We ran r2SCAN+rVV10 on the (20-3) surface of alpha-CF4 [C2/c] and found that its surface energy per unit area is 0.10 J/m^2. We ran r2SCAN+U on the mercury(I) tungstate(241̄) surface [C2/c, #15] and found that its surface energy per unit area is 0.33 J/m^2. When the Ti₃SnN(011) surface [Cmcm, #63] is calculated with DFT (r2SCAN), the surface energy per unit area is 1.80 J/m^2. When the NaDyS₂(101̄7) surface [R3̄m, #166] is calculated with r2SCAN+rVV10, the surface energy per unit area is 0.69 J/m^2. When the AgAl₃As₂Te₂(001) surface [P4̄m2, #115] is calculated with r2SCAN+rVV10, the surface energy per unit area is 0.48 J/m^2. We ran DFT (r2SCAN) on the (021) surface of BaCaSn2 [Cmcm] and found that its surface energy per unit area is 0.42 J/m^2. When the lithium aluminum diselenide(011) surface [Pna2₁, #33] is calculated with DFT (r2SCAN), the surface energy per unit area is 0.54 J/m^2. When the antifluorite dimagnesium germanide(111) surface is calculated with DFT (r2SCAN), the surface energy per unit area is 0.65 J/m^2. When the TbCu₂In(111) surface [Fm3̄m, #225] is calculated with r2SCAN+rVV10, the surface energy per unit area is 1.60 J/m^2. We ran r2SCAN+rVV10 on the AcGaN(0001) surface [R3̄m, #166] and found that its surface energy per unit area is 1.08 J/m^2. We ran DFT (r2SCAN) on the (11-1) surface of CsRb2LuTe3 [C2/m] and found that its surface energy per unit area is 0.14 J/m^2. We ran DFT (r2SCAN) on the NbCoAs(112) surface [Pnma, #62] and found that its surface energy per unit area is 1.61 J/m^2.